[PBEsol ΔSCF on HSE06 geometries] amorphous HfO₂/amorphous SiO₂ heterostructure, O atom (bonded to 3 Hf at 2.02 to 2.21 Å; 2.0 Å from the defect's centre; 3.5 Å into the amorphous HfO2 from the interface) at an O vacancy (charge 0; 2.7 Å into the amorphous HfO2 from the interface) in a stack (remark: atoms' shifts narrowly missed their lab check; one small model of the interface): EB − ⟨EB⟩ for O 1s (average taken inside the amorphous HfO₂ without the defect) = 0.17 eV, initial-state component of the O 1s binding-energy shift, referenced to the average peak position inside the pristine a-HfO₂ = 0.29 eV, final-state contribution to the O 1s core-level shift relative to the mean line inside defect-free amorphous HfO₂ = -0.12 eV
[RPBE//rev-vdW-DF2] reaction Ru(dmpd)* + H* → Ru* + Hdmpd* on Ru(10-11), Hdmpd: 2,4-dimethyl-1,3-pentadiene, dmpd: 2,4-dimethylpentadienyl (remark: this method puts whole depositions too far uphill): energy of reaction with all species adsorbed separately = 0.36 eV
[r2SCAN ΔSCF on r2SCAN+rVV10 geometries] (101) surface of α-cristobalite SiO₂ with a single-silanol density of 4.9 nm⁻², O atom (in C6H18N3O3Sn; bonded to 2 O) of the adsorbed product of the step O-Sn(NMe2)3* + O3 → O-Sn(NMe2)2(NMeCH2-OOOH)* (earlier: Sn(NMe2)4 binds at O-H and loses NMe2 as HNMe2), coverage 0.61 per nm² (remark: its lab check passed, but had no case like this; the product may have lower forms; less sure, as electrons probably drifted into a level that the hole pulls down): binding energy Eb of the oxygen 1s level with respect to the vacuum level of the surface without adsorbates (calibrated to one measured line) = 540.89 eV, XPS chemical shift of O 1s from the substrate component = 2.92 eV, O 1s XPS shift due to final-state effects, measured from the substrate's own peak = -0.50 eV
[transition-state theory on r2SCAN+rVV10] germanium (100) surface, 2×1 dimer reconstruction, with one hydrogen atom on each dimer atom, GeCl4 adsorbed, 1.28 nm² cell (remark: not checked against measurements): log10 of the rate coefficient for molecular desorption in s⁻¹ at 150 °C = 12.7
[PBE0-D3(BJ)] gas-phase reaction InMe2(dmp) → InMe(dmp) + Me, dmp: 3-dimethylaminopropyl: In-C bond distance to the departing ligand in the reactant complex = 2.178 Å, total Wiberg-Mayer bond order to the leaving ligand = 0.83, inverse compliance constant of the breaking bond = 177 N/m, net charge on the dissociating ligand in the undissociated reactant from Bader analysis = -0.45 e, De to unrelaxed fragments = 317 kJ/mol
[rev-vdW-DF2] Ti_2/h-BN monolayer, lowest form found, unreacted with the surface (remark: the same calculation in r2SCAN+rVV10 missed its lab check): binding energy per atom relative to isolated adatoms (positive = bound) = 1.18 eV, energy required to detach a single atom from the cluster onto the bare surface as an isolated adatom = 2.36 eV, E/atom above the bulk metal = 3.28 eV, average energy per atom needed to remove all atoms of the cluster from the surface to vacuum as free atoms = 2.11 eV
[TASK on r2SCAN+rVV10 geometries] ferroelectric t-PbTiO₃(001) (P4mm) between (001)-oriented platinum plates with no voltage across them, 25 cation planes thick, ending in TiO2, fcc Pt strained to fit the film, abrupt single-domain model (remark: the same calculation in r2SCAN+rVV10 missed its lab check; includes any change in the interface's bonding): change in electron barrier height on polarisation reversal (pointing away from the electrode minus towards it) = 0.52 eV
[HSE06 + transition-state theory with a kT/h prefactor] trivalent silicon defect (neighbors: 2 Ge + 1 O) near the interface of Si-lattice-matched strained Si₀.₇₅Ge₀.₂₅(001) with a HfO₂-on-SiO₂ dielectric, 0.4 Å into the Si0.75Ge0.25 from interface 4, the lower (001) face of Si0.75Ge0.25 against SiO2, total charge -1, reaction: Si-H → bare Si + H in a nearby bond (remark: one path at one site in one model; the bonds that change differ from those named; this method missed its lab check): log10(k_rev/s⁻¹) with zero-point energy correction at 125 °C = 6.1, log10(k_rev/s⁻¹) with zero-point energy correction at 400 °C = 9.1
[r2SCAN ΔSCF on r2SCAN+rVV10 geometries] bare Si(100), with buckled dimers (p(2×2)), O atom (in ClMoO2; bonded to Mo, and to Si of the surface) of the adsorbed product of the step MoO2Cl2 → MoO2Cl* + Cl*, coverage 0.85 per nm² (remark: its lab check passed, but had no case like this; the product may have lower forms; less sure, as electrons probably drifted into a level that the hole pulls down): binding energy Eb of the oxygen 1s level with respect to the vacuum level of the surface without adsorbates (calibrated to one measured line) = 535.85 eV
[r2SCAN+rVV10] CdF₂(111) slab, top Cd atom (originally bonded to 7 F) carrying 1 CH3COO (the surface has 1 F fewer), 1.50 nm² cell: Bader atomic charge of Cd = 1.51 e, Σq_Bader over the ligands = -0.67 e, Cd atom outward displacement = 0.00 Å, minimum bond length of the Cd atom to the surface = 2.29 Å, number of bonds anchoring the cadmium atom to the surface that remain = 6
[ωB97X-D3(BJ)] vapor-phase ligand metathesis of TiF₄ with Zn(C₂H₅)₂ giving Ti(C₂H₅)F₃ and Zn(C₂H₅)F: ΔrS(298 K, 1 bar) = 20.0 J/(mol K), ΣZPE(products) − ΣZPE(reactants) = -1.6 kJ/mol
[ωB97M-V//ωB97X-D3(BJ)] gaseous SOCl2, name: thionyl chloride: weight of S-centered 3p orbitals in the relaxed anion's excess-electron orbital = 53 %, weight of O-centered 2p orbitals in the relaxed anion's excess-electron orbital = 29 %, weight of Cl-centered 3p orbitals in the relaxed anion's excess-electron orbital = 16 %, r.m.s. radius of the attached electron's orbital in the geometry-optimised anion = 1.7 Å